compound, space group, theory, imaginary part of the interband dielectric function at 0.5 eV, imaginary part of the interband dielectric function at 0.75 eV, imaginary part of the interband dielectric function at 1 eV, imaginary part of the interband dielectric function at 1.25 eV, imaginary part of the interband dielectric function at 1.5 eV, imaginary part of the interband dielectric function at 2 eV
hexagonal intermetallic Sc3RuIn3Sn2, "P-62m, hexagonal", r2SCAN, 15, 25, 28, 19, 21, 19